DFT results

Pt2SnY, (10-10) slab, ≈12 Å thick, Pt → Au substitution at the outermost Pt sites by hybrid DFT (HSE06) => work function 3.62 eV
Cu4Si2Ti3 [P-62m, hexagonal], Ti_Cu^{×} (12-fold site), 27-atom simulation cell by DFT (r2SCAN) => density of states within about 0.4 eV of the Fermi level 0.575 states/eV per atom
Mo3Ta2V [P4/mmm, tetragonal], (101) surface, 11.9 Å slab by hybrid DFT (HSE06) (remark: doubtful: it includes the strain energy of another functional's geometry) => surface energy 3.32 J/m²
C2Fe5 [C2/c, monoclinic] by hybrid DFT (HSE06) => density of states within about 0.4 eV of the Fermi level 0.273 states/eV per atom, spin polarisation near the Fermi level -19.35 %, largest spin moment on one atom 2.741 μB
AgMo5 [C2/m, monoclinic], V_Mo^{×} (site 2 of 3), 36-atom simulation cell by r²SCAN+SOC => density of states within about 0.4 eV of the Fermi level 0.677 states/eV per atom
Ag3Al [C2/m] by DFT-PBEsol => density of states within about 0.4 eV of the Fermi level 0.281 states/eV per atom
MoSeTe3W [Pmm2, orthorhombic], Te_W^{×} (next to 6 Te), 24-atom supercell, elemental reference states by r²SCAN+rVV10 (remark: doubtful) => formation energy 2.91 eV
Mg4NiRh3 [R-3m, rhombohedral] by hybrid DFT (HSE06) => density of states within about 0.4 eV of the Fermi level 0.361 states/eV per atom